Computed values

When B migration along the Si⁰-Si³⁺-O path at the Si(110)/SiO₂ interface (model E, entry 2, Si-Si bond length 2.30 Å, Si-O-Si angle 121°) in the +1 charge state is calculated with PET-MAD (a learned potential), the formation energy relative to the atom in crystalline Si and a host with the same charge is 2.34 eV and the energy change in the hop is 0.814 eV.